Within PBEsol, Si: the Si(001) surface with 1 Br, 1 Cl and 2 H added, structure 657b43 is found to have an E_rel (start = 0) of -1.58 eV.
HfO2: monoclinic HfO2 with 1 O and 4 H added, in charge state +2, structure bfb0ff was studied in DFT (r2SCAN), where its E_rel (start = 0) equals -0.31 eV.